Simulation summary

Formula & Space group & Case & Functional & Remark & Result \\
\hline
α-quartz SiO$_2$(10-10) with a vicinal OH density of 7.6 per nm² & - & band of the Si-O stretch of OH bonded to Si (the lower in wavenumber of 2 such; 5 modes per cell), 1.3 nm² cell & r2SCAN+rVV10 & such values missed their lab check in r2SCAN+rVV10 & position of the band's lowest-lying mode in the harmonic approximation 897 1/cm; harmonic frequency ω of the band's highest-frequency mode 919 1/cm \\
Zn diffusion along the Σ9 (221)[1-10] symmetric tilt grain boundary in fcc Rh & - & - & RPBE & the same calculation in r2SCAN missed its lab check & energy difference between substitutional Zn and the most stable state of Zn there 0.00 eV; energy of the Zn_Rh–V_Rh pair relative to the most stable Zn state there 0.91 eV; relative energy of the Zn interstitial or interstitialcy, referenced to the most stable Zn state there 1.13 eV \\
A-type lanthanum(III) oxide & - & $\mathrm{Co_{La}}$ defect, net spin 3 μB at charge -1 and 2 μB at charge -2, in a metastable form at charge -2 & DD-r2SCAN & it has rearranged away from the named sites; the carrier changes its orbital on the way; a real capture probably passes through an excited state; one vibration describes it poorly; from an extrapolated curve; such barriers missed their lab check, and real ones can be far lower & electron capture barrier E$_b$ (classical, CCD, initial charge state q = -1) 0.03 eV; nonradiative electron capture barrier in the Marcus approximation, charge state -1 before capture 0.03 eV \\
ordered Hf$_{0.5}$Zr$_{0.5}$O$_2$ & No. 7 & $\mathrm{Ga_{Hf}}$–$\mathrm{Ta_{Hf}}$ center, polar orthorhombic phase, Hf and Zr in alternate (001) planes, charge -1, spin 1/2, about C1 symmetry, nucleus: Ta with 7 O at 1.98 to 2.33 Å, part of the defect and with the most spin & PBEsol on HSE06 geometries & - & N↑ − N↓ in the atom's Voronoi cell 0.542 electrons \\
otherwise clean Si(001)-2×1 & - & reaction CH3* → CH2* + H* (decomposition of an adsorbed fragment; the group's H moves to a surface Si atom that is bonded to its site, and its C atom bonds to a surface Si atom that is bonded to its site) at neighbouring atoms of two dimers in one row (Si-CH3 and Si-H), 2.36 nm² cell & r2SCAN+rVV10 & - & TS bond length of the new H-Si bond 1.57 angstrom; TS bond length of the new C-Si bond 2.24 angstrom; saddle-point distance R(C···H) of the bond broken in the reaction 1.57 angstrom; lower bound on the imaginary frequency of the transition state 901 1/cm \\
ordered GeSe$_{0.25}$S$_{0.75}$ & No. 2 & $\mathrm{Ru_{i}}$ defect, an ordered alloy, with the pure elements as reservoirs & rev-vdW-DF2 with HSE06 band edges & a lower state may be missing; not checked against measurements & E$_{form}$ (E$_F$ at midgap) 1.49 eV; favored charge state for the Fermi level at the gap center 0.00 e \\
YAG (yttrium aluminium garnet) & - & $\mathrm{Ce_{Y}}$ defect & r2SCAN with HSE06 band edges & a further charge may be stable; not checked against measurements & max. stable charge state q 1 e \\
sapphire (aluminium oxide) & - & $\mathrm{Te_{O}}$ defect, net spin 0 μB at charge 0 and 1 μB at charge -1 & DD-r2SCAN & one charge is never the lowest (negative U) & transition level ε(-/0) measured from the VBM 9.07 eV; transition level ε(-/0) measured down from the CBM 1.08 eV \\
amorphous oxide with a metal composition of In:Ga:Zn = 2:1:3 & - & Zn atom (bonded to 4 O; 3.72 Å from the defect) at interstitial H (charge +1; as a hydroxyl; nearest metals Zn at 2.2 Å, Zn at 2.4 Å, Zn at 2.4 Å, Zn at 2.5 Å and Zn at 3.2 Å) & r²SCAN & such values missed their lab check; a learned potential made the glass; includes a lasting rearrangement of the glass & ⁶⁷Zn C_Q 22.0 MHz; EFG asymmetry parameter η 0.81 \\
gaseous SeMe(OtBu) & - & name: (tert-butoxo)(methyl)selenium & binary-encounter-Bethe (BEB) theory on Hartree-Fock orbitals with an ωB97M-V threshold & not checked against measurements & electron kinetic energy at the ionisation cross-section peak (E$_{peak}$) 74 eV \\
ferroelectric orthorhombic hafnium dioxide & - & $\mathrm{W_{Hf}}$ defect, net spin 0 μB at charge -4 and 1 μB at charge -5 & r²SCAN & one charge is never the lowest (negative U); an unsure charge correction; one charge would lose its carrier to a band; such energies were too low in their lab check & vertical optical transition energy for electron ionization at q = -5 0.85 eV; vertical PL energy, valence band hole captured by the defect at q = -5 4.09 eV \\
amorphous In-Ga-Zn oxide (In:Ga:Zn = 1:3:2) & - & O atom (bonded to 1 In, 2 Ga and 1 Zn at 1.96 to 2.16 Å), defect-free, quenched sample 8 & HSE06 on r2SCAN geometries & such values missed their lab check; a learned potential made the glass & nuclear quadrupole coupling constant C_Q of ¹⁷O -3.13 MHz \\